Computed values

With ωB97M-V/SMD//B3LYP-D4 with 12 explicit outer waters and a learned potential's vibrations, we obtain for the aqueous conversion of [La(HO2)(H2O)7]²⁺ (capped square antiprismatic, singlet, ligand bound by 1 O and 1 OH, protonated at coordinated O) to [La(HO2)(H2O)6]²⁺ (dodecahedral, singlet, ligand bound by 1 O and 1 OH, protonated at coordinated O) (balanced by liquid water; ligand, in any protonation state: peroxide) (remark: not checked against measurements; unsure by about 10 kJ/mol) a standard Gibbs energy change at 25 °C of 21.0 kJ/mol.
With r2SCAN-D4/SMD//B3LYP-D4 with no outer waters, we obtain for the aqueous conversion of [SiO(C2H2O3)(OH)2]²⁻ (tetrahedral, singlet, ligand bound by 1 alcohol O) to [Si(C2H2O3)(OH)4]²⁻ (trigonal bipyramidal, singlet, ligand bound by 1 alcohol O) (balanced by liquid water; ligand, in any protonation state: glycolate) (remark: not checked against measurements) a standard Gibbs energy change at 25 °C of 10.8 kJ/mol.